compound	case	method	remark	result
(101) surface of α-cristobalite SiO2 with a single-silanol density of 4.9 nm⁻²	C atom (in C10H10O3Sc; bonded to H and 2 C; C-C 1.35 to 1.49 Å) of the adsorbed product of the step O-Sc(C5H5)2* + O3 → O-Sc(C5H5)(C5H5O3)* (earlier: ScCp3 binds at O-H and loses Cp as CpH), θ = 0.61 nm⁻²	r2SCAN ΔSCF on r2SCAN+rVV10 geometries	its lab check passed, but had no case like this; the product may have lower forms	core-level C 1s binding energy (from the vacuum level of the adsorbate-free surface, calibrated to one measured line) 289.10 eV
(10-10) face of beta-Si3N4 bearing 4.5 NH2 and 4.5 NH species per square nanometre	C atom (bonded to 3 H and Al; C-Al 1.96 Å) of intact adsorbed AlMe2Cl, θ = 0.76 nm⁻²	HSE06 ΔSCF on r2SCAN+rVV10 geometries	its lab check passed, but had no case like this	core-level C 1s binding energy (from the vacuum level of the adsorbate-free surface, calibrated to one measured line) 287.71 eV
pristine cobalt (0001) substrate	C atom (in C6H18N3Ti; bonded to 3 H and N; one of 6 alike) of the adsorbed product of the step Ti(NMe2)4 → Ti(NMe2)3* + NMe2*, θ = 1.19 nm⁻²	RPBE ΔSCF on r2SCAN+rVV10 geometries	its lab check passed, but had no case like this; the product may have lower forms; the hole is probably overscreened in this small cell; a charge-transfer final state, so the main line may lie higher	core-level C 1s binding energy (from the Fermi level, calibrated to one measured line) 286.00 eV
hydroxylated m-HfO2(-111) surface with terminal OH, bridging OH and H2O coverages of 2.3, 2.3 and 2.3 nm⁻²	C atom (bonded to 3 F and C; one of 2 alike) of intact adsorbed hexafluoroacetylacetone (enol), θ = 0.76 nm⁻²	PBEsol ΔSCF on r2SCAN+rVV10 geometries	its lab check passed, but had no case like this; at best metastable, as a reacted form is lower; a bond of the surface opens	core-level C 1s binding energy (from the vacuum level of the adsorbate-free surface, calibrated to one measured line) 296.58 eV
clean (-111) face of ZrO2 in the monoclinic phase	C atom (bonded to 3 H and C; one of 2 alike) of intact adsorbed AlMe2(OiPr), θ = 0.75 nm⁻²	HSE06 ΔSCF on r2SCAN+rVV10 geometries	its lab check passed, but had no case like this	core-level C 1s binding energy (from the vacuum level of the adsorbate-free surface, calibrated to one measured line) 289.77 eV
pristine copper (111) substrate	C atom (in C6H5CoO; bonded to H, 2 C and Co; one of 5 alike) of the adsorbed product of the step CoCp(CO)2 → Co(C5H5)(CO)* + CO*, θ = 1.14 nm⁻²	r2SCAN ΔSCF on r2SCAN+rVV10 geometries	its lab check passed, but had no case like this; not fully relaxed in its magnetic state; the product may have lower forms	core-level C 1s binding energy (from the Fermi level, calibrated to one measured line) 284.32 eV
pristine molybdenum (110) substrate	C atom (bonded to H, O and 2 C; one of 4 alike) of intact adsorbed Hf(OiPr)4, θ = 0.65 nm⁻²	PBEsol ΔSCF on r2SCAN+rVV10 geometries	its lab check passed, but had no case like this	core-level C 1s binding energy (from the Fermi level, calibrated to one measured line) 286.34 eV
bare AlN(10-10)	C atom (in C2H5; bonded to 2 H and C, and to Al of the surface) of reacted GaEt3 (split into C4H10Ga (on Al and N) and C2H5 (on Al)), coverage 1.08 per nm²	r2SCAN ΔSCF on r2SCAN+rVV10 geometries	its lab check passed, but had no case like this; other products may be lower	core-level C 1s binding energy (from the vacuum level of the adsorbate-free surface, calibrated to one measured line) 287.71 eV